Computed values

| formula | symmetry | method | incompressibility [GPa] |
|---|---|---|---|
| Ir2CoPt | R3m | MACE-MPA-0 (machine-learned potential) | 305 |
| Ge6MoV2 | C222, #21 | MACE-MPA-0 (machine-learned potential) | 155 |